Simulation summary

Calculations on tetragonal Ba₄GeTe₂ (space group I4̄2d, no. 122) (temperature: 300) with r2SCAN yield a lattice contribution to the thermal conductivity at room temperature, maximized over direction (Boltzmann equation, r2SCAN functional) of 0.67 W m-1 K-1, a lattice thermal conductivity along the least conductive direction at room temperature (BTE, r2SCAN) of 0.60 W m-1 K-1, a highest-to-lowest directional ratio of lattice thermal conductivity κ_l at room temperature obtained by solving the BTE with r2SCAN force constants of 1.11, an isotropic average of the lattice thermal conductivity tensor at room temperature without isotopic disorder (phonon Boltzmann equation, r2SCAN meta-GGA) of 0.65 W m-1 K-1, a r2SCAN Boltzmann-equation mean phonon linewidth relative to frequency at room temperature of 2.6 % and a fractional contribution of intermode tunnelling to κ_ph at room temperature from the phonon Boltzmann equation in r2SCAN of 23 %.
With r2SCAN, we obtain for FePS (space group P21/c) (temperature: 300) a lattice contribution to the thermal conductivity at room temperature, maximized over direction (Boltzmann equation, r2SCAN functional) of 36.54 W m-1 K-1, an isotropic average of the lattice thermal conductivity tensor at room temperature without isotopic disorder (phonon Boltzmann equation, r2SCAN meta-GGA) of 33.52 W m-1 K-1, a four-phonon scattering fraction for heat-carrying modes at room temperature from the Boltzmann transport equation with r2SCAN of 7 % and a MFP below which phonons contribute 50% of κ_lat at room temperature (r²SCAN, BTE) of 49.2 nm.
Calculations on hexagonal NaZnP (space group P6₃/mmc, no. 194) (temperature: 300) with r2SCAN yield a lattice contribution to the thermal conductivity at room temperature, maximized over direction (Boltzmann equation, r2SCAN functional) of 5.59 W m-1 K-1, a r2SCAN phonon thermal conductivity κ_ph in the direction of poorest heat conduction at room temperature of 1.47 W m-1 K-1, a κ_ph anisotropy (most conductive over least conductive direction) at room temperature in r2SCAN of 3.8, an isotropic average of the lattice thermal conductivity tensor at room temperature without isotopic disorder (phonon Boltzmann equation, r2SCAN meta-GGA) of 4.31 W m-1 K-1, a r2SCAN Boltzmann-equation mean phonon linewidth relative to frequency at room temperature of 2.1 % and a MFP below which phonons contribute 50% of κ_lat at room temperature (r²SCAN, BTE) of 14.2 nm.
With r2SCAN, we obtain for tetragonal CdPdF₄ (space group I4/mcm, no. 140) (temperature: 300) a lattice contribution to the thermal conductivity at room temperature, maximized over direction (Boltzmann equation, r2SCAN functional) of 5.55 W m-1 K-1, a lattice thermal conductivity along the least conductive direction at room temperature (BTE, r2SCAN) of 4.12 W m-1 K-1, a highest-to-lowest directional ratio of lattice thermal conductivity κ_l at room temperature obtained by solving the BTE with r2SCAN force constants of 1.35, an isotropic average of the lattice thermal conductivity tensor at room temperature without isotopic disorder (phonon Boltzmann equation, r2SCAN meta-GGA) of 4.62 W m-1 K-1, a mean relative phonon linewidth at room temperature (r2SCAN) of 3.5 % and a fractional contribution of intermode tunnelling to κ_ph at room temperature from the phonon Boltzmann equation in r2SCAN of 9 %.
Calculations on orthorhombic NdAgTe₂ (space group P2₁2₁2, no. 18) (temperature: 300) with r2SCAN yield a lattice contribution to the thermal conductivity at room temperature, maximized over direction (Boltzmann equation, r2SCAN functional) of 0.65 W m-1 K-1, an isotropic average of the lattice thermal conductivity tensor at room temperature without isotopic disorder (phonon Boltzmann equation, r2SCAN meta-GGA) of 0.64 W m-1 K-1, a four-phonon scattering fraction for heat-carrying modes at room temperature from the Boltzmann transport equation with r2SCAN of 13 %, a MFP below which phonons contribute 50% of κ_lat at room temperature (r²SCAN, BTE) of 30.0 nm, a κ_L along a at room temperature (BTE, r2SCAN) of 0.63 W m-1 K-1 and a lattice contribution to the thermal conductivity along b at room temperature (Boltzmann transport, r2SCAN meta-GGA) of 0.65 W m-1 K-1.
With r2SCAN, we obtain for La2MgGeO6 (space group R-3) (temperature: 300, grain: 20) a lattice contribution to the thermal conductivity at room temperature, maximized over direction (Boltzmann equation, r2SCAN functional) of 3.64 W m-1 K-1, an isotropic average of the lattice thermal conductivity tensor at room temperature without isotopic disorder (phonon Boltzmann equation, r2SCAN meta-GGA) of 3.05 W m-1 K-1, a four-phonon scattering fraction for heat-carrying modes at room temperature from the Boltzmann transport equation with r2SCAN of 16 % and a MFP below which phonons contribute 50% of κ_lat at room temperature (r²SCAN, BTE) of 5.6 nm.
Calculations on trigonal SrCa₂I₆ (space group P3̄1m, no. 162) (temperature: 300) with r²SCAN+rVV10 yield a lattice contribution to the thermal conductivity at room temperature, maximized over direction (Boltzmann equation, r2SCAN functional) of 0.66 W m-1 K-1, a lattice thermal conductivity along the least conductive direction at room temperature (BTE, r2SCAN) of 0.66 W m-1 K-1, a highest-to-lowest directional ratio of lattice thermal conductivity κ_l at room temperature obtained by solving the BTE with r2SCAN force constants of 1.00, an isotropic average of the lattice thermal conductivity tensor at room temperature without isotopic disorder (phonon Boltzmann equation, r2SCAN meta-GGA) of 0.66 W m-1 K-1, a r2SCAN Boltzmann-equation mean phonon linewidth relative to frequency at room temperature of 3.8 % and a fractional contribution of intermode tunnelling to κ_ph at room temperature from the phonon Boltzmann equation in r2SCAN of 19 %.
With r²SCAN+rVV10, we obtain for rhombohedral NaLaSe₂ (space group R3̄m, no. 166) (temperature: 300) a lattice contribution to the thermal conductivity at room temperature, maximized over direction (Boltzmann equation, r2SCAN functional) of 4.31 W m-1 K-1, an isotropic average of the lattice thermal conductivity tensor at room temperature without isotopic disorder (phonon Boltzmann equation, r2SCAN meta-GGA) of 3.46 W m-1 K-1, a four-phonon scattering fraction for heat-carrying modes at room temperature from the Boltzmann transport equation with r2SCAN of 13 % and a MFP below which phonons contribute 50% of κ_lat at room temperature (r²SCAN, BTE) of 19.4 nm.
With r2SCAN, we obtain for monoclinic Tl₂Cu₂ZrSe₄ (space group C2/m, no. 12) (temperature: 300) a lattice contribution to the thermal conductivity at room temperature, maximized over direction (Boltzmann equation, r2SCAN functional) of 1.08 W m-1 K-1, a lattice thermal conductivity along the least conductive direction at room temperature (BTE, r2SCAN) of 0.28 W m-1 K-1, a highest-to-lowest directional ratio of lattice thermal conductivity κ_l at room temperature obtained by solving the BTE with r2SCAN force constants of 3.88, an isotropic average of the lattice thermal conductivity tensor at room temperature without isotopic disorder (phonon Boltzmann equation, r2SCAN meta-GGA) of 0.69 W m-1 K-1, a mean relative phonon linewidth at room temperature (r2SCAN) of 6.8 % and a r2SCAN coherence fraction κ_C/(κ_P + κ_C) at room temperature of 22 %.
With r²SCAN+rVV10, we obtain for orthorhombic CsBaBi (space group Pnma, no. 62) (temperature: 300) a lattice contribution to the thermal conductivity at room temperature, maximized over direction (Boltzmann equation, r2SCAN functional) of 0.89 W m-1 K-1, a lattice thermal conductivity along the least conductive direction at room temperature (BTE, r2SCAN) of 0.51 W m-1 K-1, a highest-to-lowest directional ratio of lattice thermal conductivity κ_l at room temperature obtained by solving the BTE with r2SCAN force constants of 1.73, an isotropic average of the lattice thermal conductivity tensor at room temperature without isotopic disorder (phonon Boltzmann equation, r2SCAN meta-GGA) of 0.70 W m-1 K-1, a r2SCAN Boltzmann-equation mean phonon linewidth relative to frequency at room temperature of 2.0 % and a fractional contribution of intermode tunnelling to κ_ph at room temperature from the phonon Boltzmann equation in r2SCAN of 9 %.
With r2SCAN, we obtain for Y2BeN2S (space group R-3m) (temperature: 300) a lattice contribution to the thermal conductivity at room temperature, maximized over direction (Boltzmann equation, r2SCAN functional) of 25.65 W m-1 K-1, an isotropic average of the lattice thermal conductivity tensor at room temperature without isotopic disorder (phonon Boltzmann equation, r2SCAN meta-GGA) of 24.49 W m-1 K-1, a four-phonon scattering fraction for heat-carrying modes at room temperature from the Boltzmann transport equation with r2SCAN of 5 % and a MFP below which phonons contribute 50% of κ_lat at room temperature (r²SCAN, BTE) of 67.1 nm.
With r2SCAN, we obtain for monoclinic sodium digermanate (Na₂Ge₂O₅) (space group P2₁/c, no. 14) (temperature: 300) a lattice contribution to the thermal conductivity at room temperature, maximized over direction (Boltzmann equation, r2SCAN functional) of 3.12 W m-1 K-1, an isotropic average of the lattice thermal conductivity tensor at room temperature without isotopic disorder (phonon Boltzmann equation, r2SCAN meta-GGA) of 2.59 W m-1 K-1, a four-phonon scattering fraction for heat-carrying modes at room temperature from the Boltzmann transport equation with r2SCAN of 10 %, a MFP below which phonons contribute 50% of κ_lat at room temperature (r²SCAN, BTE) of 24.2 nm, a κ_L along a at room temperature (BTE, r2SCAN) of 3.12 W m-1 K-1 and a lattice contribution to the thermal conductivity along b at room temperature (Boltzmann transport, r2SCAN meta-GGA) of 3.07 W m-1 K-1.
With r2SCAN, we obtain for orthorhombic TbAgSe₂ (space group P2₁2₁2₁, no. 19) (temperature: 300) a lattice contribution to the thermal conductivity at room temperature, maximized over direction (Boltzmann equation, r2SCAN functional) of 0.86 W m-1 K-1, an isotropic average of the lattice thermal conductivity tensor at room temperature without isotopic disorder (phonon Boltzmann equation, r2SCAN meta-GGA) of 0.80 W m-1 K-1, a four-phonon scattering fraction for heat-carrying modes at room temperature from the Boltzmann transport equation with r2SCAN of 16 % and a MFP below which phonons contribute 50% of κ_lat at room temperature (r²SCAN, BTE) of 23.6 nm.
With r2SCAN, we obtain for cubic yttrium oxyfluoride (space group F4̄3m, no. 216) (temperature: 300, grain: 20) a lattice contribution to the thermal conductivity at room temperature, maximized over direction (Boltzmann equation, r2SCAN functional) of 13.76 W m-1 K-1, an isotropic average of the lattice thermal conductivity tensor at room temperature without isotopic disorder (phonon Boltzmann equation, r2SCAN meta-GGA) of 13.76 W m-1 K-1, a four-phonon scattering fraction for heat-carrying modes at room temperature from the Boltzmann transport equation with r2SCAN of 5 % and a MFP below which phonons contribute 50% of κ_lat at room temperature (r²SCAN, BTE) of 22.0 nm.
With r2SCAN, we obtain for hexagonal RbScO₂ (space group P6₃/mmc, no. 194) (temperature: 300) a lattice contribution to the thermal conductivity at room temperature, maximized over direction (Boltzmann equation, r2SCAN functional) of 9.93 W m-1 K-1, an isotropic average of the lattice thermal conductivity tensor at room temperature without isotopic disorder (phonon Boltzmann equation, r2SCAN meta-GGA) of 9.09 W m-1 K-1, a four-phonon scattering fraction for heat-carrying modes at room temperature from the Boltzmann transport equation with r2SCAN of 9 % and a MFP below which phonons contribute 50% of κ_lat at room temperature (r²SCAN, BTE) of 17.4 nm.
Calculations on 3R-AgRhO₂ (temperature: 300) with r2SCAN yield a lattice contribution to the thermal conductivity at room temperature, maximized over direction (Boltzmann equation, r2SCAN functional) of 72.22 W m-1 K-1, a lattice thermal conductivity along the least conductive direction at room temperature (BTE, r2SCAN) of 39.04 W m-1 K-1, a highest-to-lowest directional ratio of lattice thermal conductivity κ_l at room temperature obtained by solving the BTE with r2SCAN force constants of 1.85, an isotropic average of the lattice thermal conductivity tensor at room temperature without isotopic disorder (phonon Boltzmann equation, r2SCAN meta-GGA) of 61.77 W m-1 K-1, a r2SCAN Boltzmann-equation mean phonon linewidth relative to frequency at room temperature of 0.7 % and a fractional contribution of intermode tunnelling to κ_ph at room temperature from the phonon Boltzmann equation in r2SCAN of 0.0 %.